MgHfGeO5 (Cmc21)
functional: PBEsol
bulk modulus B: 157 GPa

KRbLi2ZrTe4 (P2)
functional: SevenNet-l3i5 (machine-learned potential)
remark: without LO-TO splitting
highest-frequency Γ mode without LO–TO splitting: 334 cm-1

Mo$_{6}$N (#162)
functional: optB88-vdW
mean density of states in a window of roughly ±0.2 eV centred on E$_{F}$: 0.903 states/eV per atom

InHf$_{4}$N$_{4}$ (#87)
functional: HISS
calculated electronic band gap: 0.00 eV

CdHg$_{3}$Zn$_{2}$Se$_{6}$ (#1)
functional: MACE-MPA-0 (machine-learned potential)
modulus of rigidity (Hill average): 15.40 GPa
aggregate Young's modulus Y (VRH): 41.34 GPa
highest phonon frequency at q = 0 for the cell used in the calculation: 190.6 cm-1
mixing energy relative to Cd$_{2}$ZnSe$_{3}$ and Hg$_{2}$ZnSe$_{3}$ in the Imm2 structure: 0.228 meV per atom
Poisson's ratio (Hill): 0.343
polycrystalline longitudinal sound velocity: 3.154 km s⁻¹

Y2Sc2AlN5 (R3m)
functional: CAM-B3LYP+SOC
lowest zone-centre optic mode frequency (negative when imaginary): 104.0 cm-1

Zr3AgZn2 (P4/mmm)
functional: r2SCAN+rVV10
enthalpy of formation: -0.21 eV per atom

K4SeSO6 (P3m1), -3% biaxial strain in the (0001) plane
functional: r2SCAN+D3(BJ)
lowest zone-centre optic mode frequency (negative when imaginary): -60.47 cm-1
ε$_{∞}$ (isotropic average): 2.518
long-wavelength index of refraction (isotropic average): 1.587
optical birefringence (extraordinary minus ordinary): -0.041